Simulation summary

| Compound | Symmetry | Method | Softest optical mode frequency at q = 0 (negative if unstable) [cm-1] |
|---|---|---|---|
| La4N3F3 | P2/m | PET-MAD-S 1.6 (machine-learned potential) | -70.07 |